First-principles data

[ωB97M(2) with measured sublimation enthalpies] the reaction RuH2(PF3)4(g) + 1/2 O2(g) → Ru(s) + 4 PF3(g) + H2O(g) (remark: the same calculation in ωB97M-V missed its lab check): enthalpy change of the reaction at 298 K = 0.11 eV
[CCSD(T) with measured sublimation enthalpies] reaction of MoO2Cl2 gas with 3 CH3CH2OH gas to form solid molybdenum, 3 CH3CHO(g), 2 HCl(g) and 2 H2O(g): enthalpy change of the reaction at 298 K = 1.53 eV
[CCSD(T) with measured sublimation enthalpies] reaction Rh(acac)(CO)2(g) + 21/2 O3(g) → Rh(s) + 4 CO2(g) + 3 CO(g) + 21/2 O2(g) + 7/2 H2O(g), acac: acetylacetonate: enthalpy change of the reaction at 298 K = -37.64 eV
[ωB97M(2) with measured sublimation enthalpies] the reaction Ir(acac)3(g) + 9/2 CH3OH(g) → Ir(s) + 6 CH3CHO(g) + 3/2 C2H4(g) + 9/2 HCHO(g), acac: acetylacetonate (remark: the same calculation in ωB97M-V missed its lab check): enthalpy change of the reaction at 298 K = 6.45 eV